AlCoLa₂O₆ (R3̄, No. 148)
functional: MACE-MPA-0 (machine-learned potential)
bulk modulus K: 139 GPa

VTe5 (Cmcm), sheet, 2 layers
functional: rVV10
remark: doubtful
DOS spin polarization near EF: 42.08 %